amorphous tin gallium silicon oxide (Ga/(Sn+Ga+Si) = 0.36, Si/(Sn+Ga+Si) = 0.21)
functional: r2SCAN+rVV10
remark: a learned potential made the glass
gravimetric density: 5.122 g/cm3
Young's modulus (Y): 97.297 GPa
⟨CN_cation⟩: 4.986
mean bond length ⟨d⟩: 1.934 Å
formation energy E_f: -2.041 eV per atom

a-HZO (Hf:Zr = 64:36)
functional: r2SCAN+rVV10
remark: a learned potential made the glass
specific mass: 8.02 g/cm3

amorphous aluminum yttrium hafnium zirconium oxide (Y/(Al+Y+Hf+Zr) = 0.24, Hf/(Al+Y+Hf+Zr) = 0.18, Zr/(Al+Y+Hf+Zr) = 0.09)
functional: r2SCAN+rVV10
remark: a learned potential made the glass
gravimetric density: 5.146 g/cm3
Young's modulus (Y): 125.418 GPa
⟨CN_cation⟩: 5.391
mean bond length ⟨d⟩: 2.037 Å
formation energy E_f: -3.519 eV per atom

a-SiSrON (26.2 at.% Si, 16.1 at.% Sr, 36.4 at.% O and 21.4 at.% N)
functional: r2SCAN+rVV10
remark: a learned potential made the glass
specific mass: 3.58 g/cm3

amorphous hafnium aluminum tantalum oxide (Al/(Hf+Al+Ta) = 0.29, Ta/(Hf+Al+Ta) = 0.25)
functional: r2SCAN+rVV10
remark: a learned potential made the glass
specific mass: 7.66 g/cm3

a-Zr-Ti-O (cation ratio Zr:Ti = 55:45)
functional: r2SCAN+rVV10
remark: a learned potential made the glass
specific mass: 4.86 g/cm3

a-W-N-P (28 at.% N and 15 at.% P, balance W)
functional: r2SCAN meta-GGA
remark: a learned potential made the glass
gravimetric density: 13.874 g/cm3
CN_avg: 8.867
mean bond length ⟨d⟩: 2.599 Å
formation energy E_f: -0.024 eV per atom

a-LaSiSrYON (18 at.% La, 16.1 at.% Si, 3.1 at.% Sr, 2 at.% Y, 51.7 at.% O and 9.1 at.% N)
functional: a learned potential
specific mass: 4.839 g/cm3
atomic density (N): 66.809 atoms/nm³
⟨CN_cation⟩: 5.842